| Formula | Symmetry | System | Theory | Result |
|---|---|---|---|---|
| CaCuOS | Pmmm | 10 GPa | DFT-PBE | average vF 5.894 10⁵ m/s |
| NiCu | Pm-3m | - | DFT-r2SCAN | average vF 2.317 10⁵ m/s; highest spin magnetic moment among all atomic sites 0.256 Bohr magnetons |
| L12 Au3Ni | Pm-3m | - | WC | average vF 5.117 10⁵ m/s |
| CoNiSnSi | P4mm | -1% (001) biaxial strain | PBEsol+SOC | average vF 3.536 10⁵ m/s |